{"formula": "fluorinated monoclinic ZrO2(-111), with 18.0 F per nm²", "case": "reaction Zr* + 4 F* + 3 CH3SH(g) → Zr vacancy + ZrF(SCH3)3(g) + 3 HF(g) at a top Zr atom (originally bonded to 6 F; already out on the surface, 6.4 Å from its lattice site), in a rebuilt form of the surface, 1.33 nm² cell", "xc": "HSE06-D3(BJ)//r2SCAN+rVV10", "remark": "r2SCAN+rVV10 missed its lab check on which materials etch; the surface has many rebuilt forms, and lower ones may exist; the surface is metastable, as it has a lower form", "overall reaction energy per atom removed [eV]": 4.93}
{"formula": "fluorinated rutile SnO2(110) surface with F coverage of 9.3 nm⁻²", "case": "reaction Sn* + 4 F* + 3 H(Me2amd)(g) → Sn vacancy + SnF(Me2amd)3(g) + 3 HF(g) (Me2amd = N,N'-dimethylacetamidinate) at a top Sn atom (originally bonded to 5 O and 1 F), 1.29 nm² supercell", "xc": "r2SCAN+rVV10", "remark": "this method missed its lab check on which materials etch; sensitive to the slab's thickness", "overall reaction energy per atom removed [eV]": 5.91}